When TlPbSe2 in #59 is calculated with HSE06 with spin-orbit coupling, the calculated band gap is 0.0 eV.
When LuSc(BO3)2 in #148 is calculated with GW (G0W0@r2SCAN), the calculated band gap is 8.0 eV.